First-principles data

At the r2SCAN + spin-orbit coupling level, Tl2TeI4Cl2 (C2/m) shows a VB spin splitting of 0.00 meV, a spin-splitting parameter α of the valence band of 0.00 eV Å, a conduction-electron spin splitting of 0.00 meV and a linear spin-splitting coefficient of the conduction band of 0.00 eV Å.